trigonal RbMgRhCl6 [P312] / SevenNet-0 (machine-learned potential) / bulk elastic modulus: 18 GPa